Simulation summary

Sr2Sc2InGa in Imma by rev-vdW-DF2 -> atomic volume 30.3 A^3/atom
BaPdAlIn in R3m by GGA-PBEsol -> lowest optical-branch frequency at the BZ center (negative for an imaginary mode) 71.55 cm-1
WMoN in C2/m by GGA-PBEsol -> calculated electronic band gap 0.00 eV
Ti$_2$Pd$_2$GeSi in R3m, (0001) in-plane biaxial strain of +2.4% by HSE -> calculated lowest direct band-gap energy E$_{dir}$ 1.540 eV
Al$_4$GeO$_8$ in C2/m, +2% axial strain in the [100] direction by DSH -> calculated electronic band gap 7.99 eV
Mg$_2$ZnC$_3$N$_6$ in C2/m by PET-MAD-S 1.6 (machine-learned potential) -> ΔE$_f$ -0.60 eV/atom
ZrTe$_2$S$_6$ in C2/m by HSE06+D3(BJ) -> atomic volume 23.0 A^3/atom
SrNiPtZn$_2$ in Cmcm by AM05 -> atomic volume 18.2 A^3/atom